Simulation summary

Task: estimate the DFT (PBE) result for a 2D sheet of ordered W0.5Mo0.5S2 [Pmmn] (1 layer) (remark: doubtful).
Answer: hole conductivity effective mass (directional harmonic mean) 0.486 m0

Q: What does DFT (PBEsol) give for ordered GeS0.5Se0.5 [Cm]?
A: The cell volume per atom is 20.5 A^3/atom.

Task: estimate the DFT (PBEsol) result for a germanium-on-aluminum substitution (GeAl) (next to 6 Al, 3 Nb and 3 Ti) in titanium niobium aluminum carbide TiNb3Al2C2 [P3m1] (1 in 8).
Answer: substitution energy -0.33 eV

Task: estimate the DFT (PBE) result for the (11-20) surface plane of zinc hafnium oxide ZnHfO3 [R3c] (7.9 Å film).
Answer: electron affinity χ 3.08 eV